First-principles data

Within optB86b-vdW, a 4-layer stack of WSe2 in AbA BcB CbC AcA stacking (sites lettered from the bottom, anions in capitals) (remark: not checked against measurements) is found to have a VBM relative to the vacuum level above of -5.027 eV and an EC − E_vac,top of -3.915 eV.
Within DFT-LDA, few-layer WS₂ (5 layers, AbA BaB AcA CbC BcB stacking order) (bottom-up stacking notation, uppercase anions) (remark: not checked against measurements) is found to have a VBM relative to the vacuum level above of -5.338 eV and an EC − E_vac,top of -4.437 eV.